crystal & symmetry & functional & smallest first-neighbour distance of scandium [Å] & longest Sc–X distance (X = first-shell neighbor) [Å] \\
\hline
YScC (yttrium scandium carbide) & #10 & r2SCAN & 2.282 & 2.319 \\
wolframite-type ScTaO4 & P2/c & r2SCAN & 2.078 & 2.177 \\